DFT results

| compound | symmetry | system | method | result |
|---|---|---|---|---|
| AuHf2Pd2 | Cmcm, no. 63 | 197Au Mössbauer spectrum | r2SCAN | Mössbauer quadrupole splitting of gold -1.39 mm/s; zz component of the Au electric-field-gradient tensor in its principal axis system -13.1 ×10²¹ V/m²; EFG asymmetry parameter η at the Au site 0.07 |
| M-NbO4Y | - | Mg_Y | r2SCAN with HSE06 band edges | (3+/2+) charge transition level above the VBM 0.01 eV; (3+/2+) charge transition level below the CBM 5.23 eV |